DFT results

orthorhombic NiCoGeSi [Pmn21], +2.4% uniaxial strain along [010] by DFT (LDA) -> largest Ge–ligand distance in the first coordination shell 2.694 Å, mean strain normal to the load axis -1.098 %